DFT results

ZrSiO4 (I41/amd), interstitial H, net spin 0 μB at charge +1 and 1 μB at charge 0 / HISS (remark: one charge is never the lowest (negative U); such barriers missed their lab check, and real ones can be far lower) / Marcus capture barrier (electron capture at charge +1) 0.00 eV
4H-SiC (P63mc), vacancy of Si next to interstitial O, on the hexagonal site of Si, net spin 0 μB at charge 0 and 1 μB at charge -1 / HSE06 (remark: the same atoms are lower as another defect; the spin is unsure; may be a broken-symmetry spin state; other motions may carry the capture; such barriers missed their lab check, and real ones can be far lower) / Marcus capture barrier (electron capture at charge 0) 0.22 eV